formula	symmetry	system	lab value	functional	remark	result
elemental ruthenium	P63/mmc	silver diffusing by the vacancy mechanism, substitutional on the Ru site, paired with V_Ru	-	RPBE on r2SCAN geometries	not checked against measurements	activation energy for migration within the (001) plane 2.12 eV; upper bound on the migration barrier for three-dimensional diffusion 2.15 eV; peak energy of the highest impurity–vacancy exchange step, measured from the most strongly bound impurity–vacancy pair 1.28 eV; binding energy of the solute–vacancy pair (positive values mean binding) 0.41 eV
amorphous In-Ga-Zn oxide (In:Ga:Zn = 2:2:1)	-	O atom (bonded to 2 In and 2 Zn at 1.98 to 2.18 Å), defect-free, quenched sample 8	-	LAK on r2SCAN geometries	such values missed their lab check; a learned potential made the glass	electric quadrupole coupling constant C_Q of the O-17 nucleus 2.86 MHz
transition state of the gas-phase reaction Hf(CH3O)3Cp + SiH(NH2)3 → HfH(CH3O)2Cp + Si(NH2)3(OCH3)	-	singlet path; second reactant: a molecular model of a hydride on nitride; surface modeled: silicon nitride	-	ωB97X-D3(BJ)	another of the model's groups binds in the highest saddle, which may lie too low	absolute value of the imaginary frequency 86 1/cm; r(Hf–Si) for the extra bond linking the two reactants 2.86 Å; Hf-Si Mayer bond order (extra bond between the reactants) 0.23; r(Hf–N) for the extra bond linking the two reactants 2.37 Å; Hf-N Mayer bond order (extra bond between the reactants) 0.43; total Hirshfeld charge of the reactant 1 fragment -0.03 e
gas-phase ion-pair dissociation e⁻ + SiFCl2 → SiFCl⁺ + Cl⁻ + e⁻	-	-	-	ωB97M-V//ωB97X-D3(BJ)	not checked against measurements	0 K thermochemical limit for the reaction 9.14 eV
an SnS-type monolayer of GeS	-	at -2% biaxial strain, uniform polarization reversal at fixed lattice	-	HSE06 on r2SCAN+rVV10 geometries	not checked against measurements; not at this method's own saddle	E_barrier (polarization switching) 518.39 meV per 4-atom cell
gas-phase reaction Rh2Cl2(PF3)4 → Rh2Cl2(PF3)3 + PF3	-	-	-	ωB97M-V//PBE0-D3(BJ)	not checked against measurements	molar reaction enthalpy at 298 K 196.8 kJ/mol
the gas-phase dissociative ionization e⁻ + SeF → Se⁺ + F + 2 e⁻	-	-	-	CCSD(T)//ωB97X-D3(BJ)	not checked against measurements	0 K thermochemical limit for the reaction 12.95 eV
alpha-quartz silicon(IV) oxide	-	Cu_{i}–Al_{Si} complex, charge -1, spin 1/2, about C2 symmetry, nucleus: O with 1 Si at 1.60 Å, 1 Al at 1.75 Å and 1 Cu at 2.07 Å, 2.07 Å from the atom with the most spin, mean of 2 alike	-	PBEsol on HSE06 geometries	this charge is never the stable one	¹⁷O hyperfine coupling (Axx + Ayy + Azz)/3 -25.7 MHz; ¹⁷O axial hyperfine parameter b with A∥ = a + 2b -2.62 MHz; ¹⁷O quadrupole coupling constant -3.40 MHz; spin density integrated over the atom's Voronoi cell 0.022 electrons
NiCl2(s)	R-3m	etch reaction NiCl2(s) + 2 HBr(g) → NiBr2(g) + 2 HCl(g)	-	rev-vdW-DF2//r2SCAN+rVV10	only r2SCAN+rVV10 has a lab check's verdict	overall reaction energy, normalized per atom removed 1.71 eV
reaction CoCp(CO)2* → CoCp(CO)* + CO* on Al/Co-terminated CoAl(110)	-	-	-	optB88-vdW//rev-vdW-DF2	the same calculation in rev-vdW-DF2 missed its lab check; the program warned about an electronic state; it probably has a faster way to split	energy barrier for the surface reaction from the adsorbed initial state 0.02 eV; ETS − E(gas-phase reactant) -2.81 eV
gas-phase dissociative ionization e⁻ + iPr-fmd → (CH3)2CHNCNCH(CH3)2 + H⁺ + 2 e⁻	-	parent molecule: the neutral radical of the N,N'-diisopropylformamidinato ligand	-	CCSD(T)//ωB97X-D3(BJ)	not checked against measurements	0 K thermochemical limit for the reaction 15.04 eV
zinc-blende Ge0.5Si0.5	-	W_{i}	-	r2SCAN with HSE06 band edges	a lower state may be missing	zero-phonon line (ZPL) for electron capture at q = +1 0.77 eV; Franck–Condon relaxation energy on electron trapping by the +1 charge state 0.10 eV; mean phonon energy Eph for capture of an electron by the +1 charge state 31 meV; lower limit on the Huang–Rhys factor for electron capture by a center of charge +1 3.1; classical CC-diagram barrier to nonradiative electron trapping by a defect of charge +1 1.17 eV; emission FWHM at 300 K for electron capture in charge state +1 0.18 eV
gas-phase reaction BiH2(NMe2) → BiH + HNMe2	-	-	-	CCSD(T)//PBE0-D3(BJ)	not checked against measurements; the products need a change of spin	enthalpy of activation at 298 K (one step) 130.2 kJ/mol
cyclo[CH(CH2CH3)CH2CH2CH2CH2CH2]* + * → cyclo[C(CH2CH3)CH2CH2CH2CH2CH2]* + H* over Mo(111)	-	-	-	RPBE//rev-vdW-DF2	not checked against measurements	energy of reaction with all species adsorbed separately 0.51 eV
amorphous HfO2 film on amorphous InGa3Zn2O8	-	Hf atom (bonded to 8 O at 2.04 to 2.57 Å; 3.4 Å into the amorphous HfO2 from the interface) in a stack	-	PBEsol ΔSCF on HSE06 geometries	atoms' shifts narrowly missed their lab check; one small model of the interface; the frozen core made Hf's shifts 21% too large in test molecules	EB − ⟨EB⟩ for Hf 4f (average taken inside the amorphous HfO2) 0.11 eV; initial-state (IS) term of the Hf 4f core-level shift (CLS) with the mean line inside the amorphous HfO2 taken as zero 0.16 eV; final-state (relaxation) component of the Hf 4f chemical shift referenced to the mean peak position inside the amorphous HfO2 -0.05 eV
amorphous In-Ga oxide (In:Ga = 3:1)	-	H atom (of a hydroxyl; nearest O at 0.977 and 2.23 Å; its O has In at 2.20 Å (which has 6 O), In at 2.27 Å (6 O), In at 2.37 Å (5 O)) at interstitial H (charge +1; as a hydroxyl; nearest metals In at 2.5 Å, In at 2.7 Å, In at 2.7 Å, In at 2.9 Å and In at 3.2 Å)	-	LAK on r2SCAN geometries	such values missed their lab check, which had only other elements; a learned potential made the glass	C_Q(²H) 0.262 MHz; quadrupole asymmetry parameter η 0.05
β-Si3N4	P63/m	Hf on Si's site next to P on Si's site, charge -1, C1 but nearly Cs symmetry, local vibrational mode: the only one, mostly of atoms other than the defect's P, in a phonon gap	-	DFT-r2SCAN	its lab check passed, but had no case like this; the structure may be metastable in r2SCAN	harmonic frequency ω 782 1/cm; mode wavenumber in the harmonic approximation (one N 1.70 Å from the defect's P labelled as ¹⁵N rather than ¹⁴N) 776 1/cm
amorphous In-Ga-Zn oxide (In:Ga:Zn = 3:1:2)	-	O atom (bonded to 1 In and 3 Zn; 3.07 Å from the defect) at interstitial H (charge -1; as H on metal; nearest metals Zn at 1.6 Å, Zn at 1.7 Å, Ga at 3.1 Å, In at 3.3 Å and In at 3.3 Å)	-	DFT-r2SCAN	not checked against measurements; a learned potential made the glass; usually not the lowest form at this charge; without the cell's charged background, about 0.2 eV higher per unit of positive charge; with the core hole its sign may differ	initial-state contribution to the O 1s binding energy shift from the average over O atoms in the defect-free film 0.24 eV; initial-state O 1s core-level binding energy shift relative to the same atom in the defect-free structure -0.07 eV
N vacancy near the interface of a Si3N4 layer on the polar faces of Al0.25Ga0.75N	-	0.8 Å deep in Al0.25Ga0.75N from interface 2, the N-polar (000-1) face of Al0.25Ga0.75N in contact with Si3N4, coordinated by 3 Ga and 1 Si	-	DFT-HSE06	one site in one model; a metastable level; this method missed its lab check	Fermi level position above the Al0.25Ga0.75N VBM where the stable charge state changes between +3 and +2 1.00 eV; depth of the (+3/+2) level below the Al0.25Ga0.75N conduction band minimum 2.72 eV; +3/+2 trap level above the valence band edge of amorphous Si3N4 0.52 eV; energy from the +3/+2 transition level up to the amorphous Si3N4 CBM 3.93 eV; Fermi level position above the Al0.25Ga0.75N VBM where the stable charge state changes between +2 and +1 0.49 eV; depth of the (+2/+1) level below the Al0.25Ga0.75N conduction band minimum 3.24 eV
elemental silicon	-	In_{Si}	Si (Fd-3m): defect level above the valence band = 0.16 eV (for In, 300 K, acceptor); Si (diamond, Fd-3m): defect level above the valence band = 0.16 eV (for In, acceptor)	DD-RSH-CAM	may be too deep; this method missed its lab check	trap level Et − Ev (0/1-) 0.38 eV; trap depth Ec − Et (0/1-) 0.70 eV
a-InZnO (In:Zn = 1:5)	-	Zn atom (neighbours O at 1.91, 1.92 and 1.94 Å; nearest metal Zn at 2.99 Å; 2.37 Å from the defect) at an O vacancy (charge +2; the missing O was bonded to 4 Zn; nearest metals Zn at 2.0 Å, Zn at 2.4 Å, Zn at 2.4 Å, Zn at 2.5 Å and Zn at 3.2 Å)	-	LAK ΔSCF on r2SCAN geometries	not checked against measurements; a learned potential made the glass; includes a lasting rearrangement of the glass; without the cell's charged background, about 0.2 eV higher per unit of positive charge	core-electron binding energy shift ΔCEBE of Zn 2p from the Zn mean in the defect-free film 0.84 eV
Y-doped wurtzite AlN (25% of cations replaced), dopants in full columns along [0001]	-	Al36Y12N48 cell at zero stress, most favorable ferroelectric switching path found without constraints in 48 formula units	-	HSE06 on r2SCAN+rVV10 geometries	not checked against measurements	ΔEsw (switching barrier) 74.0 meV per formula unit
amorphous-phase InGaZnO4	-	O atom (bonded to 1 In and 2 Ga; 3.55 Å from the defect) at interstitial H (charge -1; as H on metal; nearest metals Zn at 1.6 Å, Zn at 1.7 Å, Ga at 2.5 Å, Ga at 2.8 Å and In at 3.5 Å)	-	DFT-r2SCAN	not checked against measurements; a learned potential made the glass; usually not the lowest form at this charge; includes a lasting rearrangement of the glass; without the cell's charged background, about 0.2 eV higher per unit of positive charge; with the core hole its sign may differ	initial-state contribution to the O 1s binding energy shift from the average over O atoms in the defect-free film 0.76 eV; initial-state O 1s core-level binding energy shift relative to the same atom in the defect-free structure 0.12 eV
Pd5Sr	P6/mmm	cell and coordinates from the r²SCAN meta-GGA	-	DFT-PBEsol	-	Sharvin conductance per unit area through the (0001) plane 0.854 ×10¹⁵ S/m²; Sharvin conductance per unit area through the (10-10) plane 0.601 ×10¹⁵ S/m²; Sharvin conductance per unit area through the (11-20) plane 0.611 ×10¹⁵ S/m²; Sharvin conductance per unit area through the (10-11) plane 0.826 ×10¹⁵ S/m²
polar orthorhombic (Pca21) HfO2 with Nd on 18.8% of the cation sites and compensating vacancies on 4.69% of the O sites	-	stress-free, one quasi-random Hf26Nd6O61 cell	-	r2SCAN+rVV10	the polar phase is strongly distorted	average transverse effective charge Z*T of Nd 4.13 e; average transverse effective charge Z*T of Hf 5.12 e; average transverse effective charge Z*T of O -2.59 e
the gas-phase dissociative ionization e⁻ + CClBrI2 → CBrI2 + Cl⁺ + 2 e⁻	-	-	-	ωB97M-V//ωB97X-D3(BJ)	-	0 K thermochemical limit for the reaction 15.87 eV
monoclinic gallium sesquioxide	-	H_{i}–V_{Ga} complex, charge -1, at a 4-fold site of Ga, Cs symmetry, local vibrational mode: the highest of 2, mainly a stretch of O-H	-	HSE06 at r2SCAN's lattice	-	harmonic frequency ω 3655 1/cm
otherwise clean 2×1-reconstructed Ge(001) under an in-plane strain of −3.0%	-	reaction Cl* + H* → HCl(g) (recombinative desorption) at neighbouring atoms of two dimers in one row (Ge-Cl and Ge-H), 2.41 nm² simulation cell	-	HSE06-D3(BJ)//r2SCAN+rVV10	not checked against measurements; a state with two lone dangling bonds may have a lower, spin-polarized form	E_rxn to fully separated products 1.67 eV; reaction energy to the adsorbed products, before desorption 1.25 eV; E_des (product) 0.42 eV
tungsten mononitride	Pm-3m	F_{i}, host N forced off its site and replaced there by F, exposed to 1 bar HF + 1 bar H2, compound formation suppressed	-	RPBE on rescaled r2SCAN geometries	not checked against measurements; the lowest interstitial has a host atom off its site, which may take a high barrier to reach; in the undisturbed crystal it would dissolve less, bind to vacancies much more strongly and perhaps move faster	log10 of the fluorine solubility (atoms per host atom) at 100 °C -35.6; log10 of the fluorine solubility (atoms per host atom) at 400 °C -21.6; log10 of the fluorine solubility (atoms per host atom) at 800 °C -15.1
Si–N scission by HF2⁻(aq) in SiH2(NH2)-NHSiH3 (H-rich nitride/polysilazane cluster model)	-	3 additional explicit water molecules, 1 M etchant, associative mechanism	-	ωB97M-V/SMD//B3LYP-D4	this method missed its lab check	Gibbs free energy of the reactant complex relative to the separated reactants at 25 °C 25.1 kJ/mol; ΔG_TS1 relative to the sum of the isolated reactants (Si–F bond making, T = 25 °C) 36.2 kJ/mol; Gibbs energy change from the separated reactants to the first intermediate (adduct) at 25 °C -36.7 kJ/mol; Gibbs energy at 25 °C of the second transition state, where the silicon–fluorine bond forms, referenced to infinitely separated reactants 5.0 kJ/mol; second-intermediate free energy referenced to the free reactants (adduct, 25 °C) -14.9 kJ/mol; ΔG‡ for H transfer via TS3 measured from the separated reactants at 25 °C 1.5 kJ/mol
Pb4Pt	P4/nbm	cell and coordinates from the r²SCAN meta-GGA	-	DFT-HSE06	-	Sharvin conductance per unit area through the (001) plane 0.495 ×10¹⁵ S/m²; Sharvin conductance per unit area through the (100) plane 0.463 ×10¹⁵ S/m²; Sharvin conductance per unit area through the (110) plane 0.466 ×10¹⁵ S/m²; Sharvin conductance per unit area through the (101) plane 0.507 ×10¹⁵ S/m²; Sharvin conductance per unit area through the (111) plane 0.501 ×10¹⁵ S/m²
monoclinic zirconium(IV) oxide	P21/c	As_{i}, atoms exchanged with reservoirs of the pure elements	-	DFT-HSE06	a lower state may be missing; not checked against measurements	formation energy (EF = Eg/2) 3.38 eV; thermodynamically stable charge state at EF = E_VBM + Eg/2 3 e; formation energy at the VBM for charge state +3 -4.53 eV; formation energy at the VBM for charge state +1 1.72 eV; formation energy at the VBM for charge state -1 9.96 eV; formation energy at the VBM for charge state -3 18.57 eV